Simulation summary

calcium zirconium oxide (Ca2ZrO4) (Pbam), substitutional Co on the Zr site (Co_Zr), Δμ at the growth limit of lowest defect ΔHf | r²SCAN with HSE06 band edges (remark: further charges may be stable) | defect formation energy ΔHD,q (q = +3, EF = EV) 0.23 eV | defect formation energy ΔHD,q (q = +1, EF = EV) 0.17 eV
CuC3NH4I (P-1), substitutional S on the N site (S_N), μi fixed by the host's decomposition phases | r²SCAN+rVV10 with HSE06 band edges | defect formation energy ΔHD,q (q = 0, EF = EV) 1.10 eV
strontium tantalum nitride (Sr2TaN3) (C2/c), interstitial N (N_i), Δμ at the growth limit of lowest defect ΔHf | r²SCAN with HSE06 band edges | defect formation energy ΔHD,q (q = +3, EF = EV) 0.37 eV | defect formation energy ΔHD,q (q = +2, EF = EV) 0.62 eV
defect chalcopyrite HgAl2Se4, substitutional Mn on the Al site (Mn_Al), 2c site at fractional coordinates (0, 0.5, 0.25), growth optimized for forming this defect | r²SCAN with HSE06 band edges (remark: further charges may be stable) | defect formation energy ΔHD,q (q = +3, EF = EV) 0.68 eV | defect formation energy ΔHD,q (q = +2, EF = EV) 0.12 eV | defect formation energy ΔHD,q (q = +1, EF = EV) 0.38 eV | defect formation energy ΔHD,q (q = 0, EF = EV) 0.94 eV
Li3NbO4 (P2/c), interstitial O, in the growth that favours it most | r²SCAN with HSE06 band edges | defect formation energy ΔHD,q (q = +3, EF = EV) -0.39 eV
rutile TiO2, substitutional vanadium on the Ti site, Δμ at the growth limit of lowest defect ΔHf | r²SCAN with HSE06 band edges | defect formation energy ΔHD,q (q = +1, EF = EV) -1.71 eV | defect formation energy ΔHD,q (q = 0, EF = EV) 0.13 eV
Ag2CuAsO4 (P1), substitutional Mg on the Cu site (Mg_Cu), Δμ at the growth limit of lowest defect ΔHf | r²SCAN with HSE06 band edges (remark: further charges may be stable) | defect formation energy ΔHD,q (q = +1, EF = EV) 0.07 eV
sulvanite-type Cu3NbS4, substitutional Mn on the Nb site (Mn_Nb), Δμ at the growth limit of lowest defect ΔHf | r²SCAN with HSE06 band edges (remark: further charges may be stable) | defect formation energy ΔHD,q (q = 0, EF = EV) 0.34 eV | defect formation energy ΔHD,q (q = -1, EF = EV) 2.10 eV | defect formation energy ΔHD,q (q = -2, EF = EV) 4.60 eV | defect formation energy ΔHD,q (q = -3, EF = EV) 7.70 eV